Computed values

1. NiRhPt2 in P4/mmm, tetragonal: r²SCAN formation energy from the elements -0.06 eV/atom
2. La2Si in P-62m, hexagonal: r²SCAN formation energy from the elements -0.59 eV/atom